Computed values

[PBEsol] CaGa3Pd2 (P6/mmm), tantalum-on-calcium substitution, substituted fraction x = 1/6: density of states within about 0.4 eV of the Fermi level = 0.375 states/eV per atom